{"compound": "triclinic RhZn₁₆Sn₁₅As₂₄N₈", "space_group": "P1", "method": "r²SCAN", "bulk modulus K [GPa]": 76}
{"compound": "tetragonal TmCoSi", "space_group": "P4/nmm", "method": "r²SCAN", "V/N [Å^3/atom]": 17}
{"compound": "cubic K₃SbSe₃", "space_group": "P2₁3", "method": "r²SCAN+rVV10", "D_calc [g/cm3]": 3.45, "E_compound − E_competing phases [meV atom⁻¹]": -93, "E_coh [eV atom⁻¹]": 3.08}
{"compound": "rhombohedral ZnGaPS", "space_group": "R3m", "system": "N-on-P substitution (N_{P})", "method": "the study of a defect (r²SCAN, against HSE06's band edges)", "ΔH_f of the defect at E_F = E_VBM + E_g/2 in its most favorable growth limit [eV]": 1.08}
{"compound": "rhombohedral Zn₈In₇GaP₈S₈", "space_group": "R3m", "method": "B3LYP", "D_calc [g/cm3]": 4.16, "E_compound − E_competing phases [meV atom⁻¹]": 57}
{"compound": "monoclinic Li₂Ni₃SnO₈", "space_group": "C2/m", "method": "r²SCAN+U", "bulk modulus K [GPa]": 120}
{"compound": "triclinic Cd₁₅Be₈RuO₂₄", "space_group": "P1", "method": "r²SCAN", "net magnetic moment μ [Bohr magnetons per atom]": 0.0}
{"compound": "MnMo3Sb4O4F36", "space_group": "P1", "method": "r²SCAN+U+rVV10", "bulk modulus K [GPa]": 17}
{"compound": "Ag2HgSnTe2S2", "space_group": "P1", "method": "r²SCAN+rVV10", "bulk modulus K [GPa]": 44}
{"compound": "SnGe7O16", "space_group": "Pmmm", "system": "(332) surface", "method": "r²SCAN", "E_surf [J m-2]": 1.4}
{"compound": "hexagonal Pr₂Ir₃Al", "space_group": "P6₃/mmc", "method": "r²SCAN", "shear modulus G [GPa]": 62, "Young's modulus E [GPa]": 165}
{"compound": "monoclinic Cu₁₆Cd₇CoO₃₂", "space_group": "C2", "method": "r²SCAN+U", "remark": "the magnetic order is undecided", "site magnetic moment (max.) [μB]": 2.70, "spontaneous magnetization [T]": 0.06, "energy gain of the FM state over the most stable alternative spin configuration [meV per magnetic atom]": 0.0}
{"compound": "rhombohedral Sc₂SiTe", "space_group": "R3̄m", "method": "GGA-PBEsol", "D_calc [g/cm3]": 4.60, "E_compound − E_competing phases [meV atom⁻¹]": 89, "D(E_F) [per eV per atom]": 0.21}
{"compound": "tetragonal TcCo₅Ga₄", "space_group": "P4/mmm", "method": "r²SCAN", "V/N [Å^3/atom]": 12}
{"compound": "triclinic Rb₂AgPS₄", "space_group": "P1̄", "method": "r²SCAN", "D_calc [g/cm3]": 3.29, "E_compound − E_competing phases [meV atom⁻¹]": -6, "E_coh [eV atom⁻¹]": 3.34}
{"compound": "cubic Ca₂Nb₂O₇ (calcium pyroniobate)", "space_group": "Fd3̄m", "method": "HSE", "calculated bandgap energy [eV]": 3.0, "observed": "Ca2Nb2O7 (phase not stated): band gap = 4.3 eV (powder)"}
{"compound": "orthorhombic Ti₂CuSi₄", "space_group": "Cmcm", "method": "GGA-PBEsol", "enthalpy of formation [eV atom⁻¹]": -0.6}
{"compound": "orthorhombic NbTe₅ (041) surface", "space_group": "Cmcm", "method": "r²SCAN", "electron work function [eV]": 4.4}
{"compound": "orthorhombic Cu₂MgSnSe₄ (copper magnesium tin selenide)", "space_group": "Pmn2₁", "system": "(010) facet", "method": "r²SCAN", "E_surf [J m-2]": 0.2}
{"compound": "rhombohedral Mg₈Sc₁₅AlO₃₂", "space_group": "R3̄m", "method": "PBE0", "V/N [Å^3/atom]": 12}
{"compound": "tetragonal Zr₅RuSb₂", "space_group": "I4/mcm", "system": "F interstitial defect (Fᵢ)", "method": "r²SCAN", "binding energy of a single interstitial F atom [eV]": 5.03, "partial atomic volume of a single added F atom [Å3]": 6.7, "change in total magnetic moment of the cell on adding one F atom [μB]": 0.00}
{"compound": "orthorhombic K₂CuTaSe₄ (011) surface", "space_group": "Fddd", "method": "r²SCAN", "E_surf [J m-2]": 0.1}
{"compound": "orthorhombic ordered Mg₀.₇₅Hg₀.₂₅O", "space_group": "Pmn2₁", "method": "HSE", "V/N [Å^3/atom]": 13}
{"compound": "Al5Ge", "space_group": "Cmmm", "system": "interstitial F", "method": "r²SCAN", "remark": "sensitive to the k-mesh", "binding energy of a single interstitial F atom [eV]": 2.62}
{"compound": "tetragonal BaAl₄", "space_group": "I4/mmm", "method": "r²SCAN", "average formation energy E_f for a vacancy set [eV]": 1.38}
{"compound": "tetragonal TaNb₄W₄ (100) surface", "space_group": "I4/mmm", "method": "r²SCAN", "E_surf [J m-2]": 3.2}
{"compound": "6H-TlZnF₃", "method": "r²SCAN", "bulk modulus K [GPa]": 73}
{"compound": "MgZnSeS", "space_group": "P3m1", "system": "P on S's site", "method": "r²SCAN, against HSE06's band edges", "donor transition level below the conduction band minimum [eV]": 2.56, "E_A − E_V [eV]": 0.95, "energy separation between the deepest defect level and the nearest band edge [eV]": 0.95}
{"compound": "trigonal Y₂HfN₃", "space_group": "P3̄m1", "method": "r²SCAN", "bulk modulus K [GPa]": 205}
{"compound": "Mg6MnO8", "space_group": "Fm-3m", "method": "HSE", "calculated bandgap energy [eV]": 4.5}
{"compound": "rhombohedral TmBiPo₃", "space_group": "R3m", "method": "r²SCAN+rVV10", "enthalpy of formation [eV atom⁻¹]": -0.7}
{"compound": "orthorhombic ScMg₂Ni", "space_group": "Cmcm", "method": "r²SCAN", "shear modulus G [GPa]": 22, "Young's modulus E [GPa]": 58}